Simulation summary

Crystal  Symmetry  Case  Theory  Remark  Result  experiment
unsupported (100) nanosheet comprising 6 cationic layers of antipolar Pbca-HfO2  -  top and bottom surfaces each with 2 HCl added per 26 Å², Miller indices of the 10.0 × 5.2 × 5.0 Å cell  PBEsol on r2SCAN+rVV10 geometries  not checked against measurements  E_surf (mean of both faces, relative to the crystal and free HCl at 0 K) -0.2 J/m2; E_rel w.r.t. monoclinic P21/c bulk and HCl(g) at 0 K -18.8 meV per cation; energy of the parent bulk crystal relative to the bulk monoclinic (P21/c) phase 42.3 meV per cation; adsorption energy per HCl relative to the bare film (negative if favorable) -1.782 eV  -
a free-standing (101) film of 5 cation layers cut from tetragonal (P42/nmc) Hf0.5Zr0.5O2  -  indexed on a 3.6 × 3.6 × 5.2 Å cell, Hf and Zr in alternate planes, with 1 × (3 O replaced by 2 N) on each face per 45 Å² cell  r2SCAN on r2SCAN+rVV10 geometries  not checked against measurements; it may have no barrier to the lower form; only metastable  E_surf (mean of both faces, relative to the crystal and free NH3 and H2O at 0 K) 3.1 J/m2; formation energy relative to bulk monoclinic P21/c and gas-phase NH3 and H2O at 0 K 984.2 meV per cation; reaction energy ΔE of the bare slab with NH3, giving off H2O, per 3 O removed and 2 N incorporated (ΔE < 0 favourable) 5.110 eV; absolute value of the vacuum-level discontinuity across the film 0.35 eV  -
Pt  Fm-3m  (557) surface, unreconstructed, vicinal to (111)  PBEsol  not checked against measurements  E_surf 2.0 J/m2  Pt (Fm-3m): mean surface energy 2.28 J/m² (polycrystal)
Pd2Si  P-62m, #189  (10-11)-oriented surface, outer planes as cut: Pd/Si/PdSi/Si at depths of 0.0/0.2/0.7/1.2 Å  rev-vdW-DF2  not checked against measurements  E_surf (at mid-range chemical potentials) 1.6 J/m2; E_surf (Si-poor limit) 1.8 J/m2; E_surf (Si-rich limit) 1.4 J/m2  -
WSi2  I4/mmm, #139  (102)-oriented surface, outer planes as cut: W/Si/Si/W at depths of 0.0/0.4/0.8/1.2 Å, axes: 3.2 × 3.2 × 7.9 Å  optB88-vdW//rev-vdW-DF2  not checked against measurements  E_surf (at mid-range chemical potentials) 3.0 J/m2  -
a free-standing (110) film of 2 cation layers cut from tetragonal (P42/nmc) ZrO2  -  indexed on a 3.6 × 3.6 × 5.2 Å cell, with 2 H2O taken up on each face per 26 Å² cell  HSE06 on r2SCAN+rVV10 geometries  the same calculation in r2SCAN+rVV10 missed its lab check  E_surf (mean of both faces, relative to the crystal and free H2O at 0 K) -0.1 J/m2  -
free-standing (110) film of 10 cation layers cut from zinc blende (F-43m) AlN  -  indexing cell 4.4 × 4.4 × 4.4 Å, surface cell 2×2, H2O coverage per face: 5 per 54 Å²  r2SCAN+rVV10  this method missed its lab check  E_surf (mean of both faces, relative to the crystal and free H2O at 0 K) -1.6 J/m2; adsorption energy per H2O relative to the bare film (negative if favorable) -2.935 eV  -
Pt2Si  I4/mmm, #139  (101)-oriented surface, outer planes as cut: Si/Pt/Pt/Si at depths of 0.0/0.8/2.5/3.3 Å, axes: 4.0 × 4.0 × 6.0 Å  r2SCAN+rVV10//rev-vdW-DF2  not checked against measurements  E_surf (at mid-range chemical potentials) 2.2 J/m2  -
VAl3  I4/mmm, #139  (110)-oriented surface, outer planes as cut: Al2/AlV/Al2/AlV at depths of 0.0/1.3/2.7/4.0 Å, axes: 3.8 × 3.8 × 8.3 Å  r2SCAN+rVV10//rev-vdW-DF2  not checked against measurements  E_surf (at mid-range chemical potentials) 1.7 J/m2  -
CoSi  P213, #198  (100)-oriented surface, outer planes as cut: Co/Si/CoSi/Co at depths of 0.0/0.1/0.9/2.2 Å  rev-vdW-DF2  not checked against measurements  E_surf 2.2 J/m2  -
unsupported (101) slab of rutile SnO2 (space group P42/mnm) containing 4 cation layers  -  nothing adsorbed on either face  LDA on r2SCAN+rVV10 geometries  not checked against measurements  E_surf (mean of both faces) 1.8 J/m2; relative energy with respect to the bulk rutile phase (P42/mnm) 760.8 meV per cation; absolute value of the vacuum-level discontinuity across the film 0.00 eV  -
IrAl  Pm-3m  (100) surface, outer planes as cut: Ir/Al/Ir/Al at depths of 0.0/1.5/3.0/4.5 Å  optB88-vdW//rev-vdW-DF2  not checked against measurements  E_surf (at mid-range chemical potentials) 3.3 J/m2  -
a free-standing (001) film of 4 cation layers cut from α-PbO2-type (Pbcn) GeO2  -  indexed on a 4.3 × 5.3 × 4.8 Å cell, bare  LDA on r2SCAN+rVV10 geometries  not checked against measurements; it may have no barrier to the lower form; only metastable  E_surf (mean of both faces) 1.9 J/m2; relative energy with respect to the bulk rutile phase (P42/mnm) 763.7 meV per cation; absolute value of the vacuum-level discontinuity across the film 0.00 eV  -
a free-standing (10-10) film of 6 cation layers cut from wurtzite (P63mc) GaN  -  at -2% biaxial strain, bare  LDA on r2SCAN+rVV10 geometries  not checked against measurements  E_surf (mean of both faces, relative to the equally strained crystal) 2.1 J/m2; energy relative to the bulk wurtzite (P63mc) phase without strain 343.0 meV per cation; energy of the equally strained crystal that it was cut from relative to the bulk wurtzite (P63mc) phase without strain 3.1 meV per cation; absolute value of the vacuum-level discontinuity across the film 0.00 eV  -
unsupported 8-cation-layer slab model of the (0001) surface of α-Al2O3 (corundum, R-3c)  -  indexed to lattice parameters 4.8, 4.8 and 13.0 Å, clean slab with relaxed in-plane lattice vectors, areas of the bulk-truncated slab  r2SCAN on r2SCAN+rVV10 geometries  not checked against measurements  E_surf (mean of both faces) 1.9 J/m2; energy relative to the bulk α (corundum, R-3c) phase 285.0 meV per cation; absolute value of the vacuum-level discontinuity across the film 0.00 eV  -
VSi2  P6222  (10-12) surface, outer planes as cut: VSi/Si/Si2/Si at depths of 0.0/0.4/0.8/1.3 Å  optB88-vdW//rev-vdW-DF2  not checked against measurements  E_surf (at mid-range chemical potentials) 2.5 J/m2  -
Ru  P63/mmc  (40-41) surface, unreconstructed, terrace ending in a close pair of planes, vicinal to (10-10), second lowest-energy edge termination in PBEsol, whose least coordinated atom is Ru with 6 neighbours  RPBE on rescaled PBEsol geometries  not checked against measurements  E_surf 2.9 J/m2  -
PtAl2  Fm-3m, #225  (221)-oriented surface, outer planes as cut: Pt/Al2/Pt/Al2 at depths of 0.0/0.5/1.0/1.5 Å  rev-vdW-DF2  not checked against measurements  E_surf (at mid-range chemical potentials) 1.7 J/m2; E_surf (Al-poor limit) 1.6 J/m2; E_surf (Al-rich limit) 1.8 J/m2  -
Mo5Si3  I4/mcm  (110) surface, outer planes as cut: Si2/Mo2/Si/Mo2 at depths of 0.0/1.0/1.1/2.1 Å, axes: 9.7 × 9.7 × 4.9 Å  RPBE//rev-vdW-DF2  not checked against measurements  E_surf (at mid-range chemical potentials) 1.9 J/m2  -
CoSi2  Fm-3m, #225  (210)-oriented surface, outer planes as cut: Co/Si2/Co/Si2 at depths of 0.0/0.6/1.2/1.8 Å  rev-vdW-DF2  not checked against measurements  E_surf (at mid-range chemical potentials) 2.5 J/m2; E_surf (Si-poor limit) 2.5 J/m2; E_surf (Si-rich limit) 2.5 J/m2  -
MoSi2  -  (1 1 -1) surface plane, C11b structure, unreconstructed, vicinal to (110), second lowest-energy edge termination in PBEsol at midway chemical potentials, whose least coordinated atom is Si with 5 neighbours, stoichiometric  RPBE on rescaled PBEsol geometries  not checked against measurements  E_surf 2.2 J/m2  -
IrSi  Pnma, #62  (111)-oriented surface, outer planes as cut: Ir/Si2/Ir/Si at depths of 0.0/0.1/0.2/0.5 Å, axes: 5.6 × 3.3 × 6.3 Å  rev-vdW-DF2  not checked against measurements  E_surf 2.3 J/m2  -
a free-standing (10-10) film of 3 cation layers cut from wurtzite (P63mc) ZnO  -  bare  r2SCAN on r2SCAN+rVV10 geometries  not checked against measurements  E_surf (mean of both faces) 1.1 J/m2; total energy with respect to the bulk wurtzite structure (space group P63mc) 386.2 meV per cation; absolute value of the vacuum-level discontinuity across the film 0.01 eV  -
a free-standing (010) film of 7 cation layers cut from brookite (Pbca) TiO2  -  indexed on a 9.2 × 5.4 × 5.1 Å cell, bare  r2SCAN+rVV10  not checked against measurements  E_surf (mean of both faces) 1.3 J/m2; absolute value of the vacuum-level discontinuity across the film 0.01 eV  -